## Ni growth on Ni(111) by thermal ALD with alternating pulses of Ni(acac)2 and Zn(C2H5)2, doses: 10 Pa for 2 s then 100 Pa for 10 s, with 5 s purges, acac: acetylacetonate
a mean-field microkinetic model on r2SCAN+rVV10//rev-vdW-DF2 (worse than guessing on published processes) results
remark: this model missed its lab check; the model has no sink for the precursor's carbon, so any that stays limits growth; the cycles deposit an excess of the co-reactant's metal, with solid C favoured; the co-reactant alone keeps depositing its own metal; the outcome rests on a by-product's vapour pressure, which is very unsure
net per-cycle Ni growth at 200 °C: 0.00 atoms/nm²
net per-cycle Ni growth at 300 °C: 0.00 atoms/nm²
net per-cycle Ni growth at 400 °C: 0.00 atoms/nm²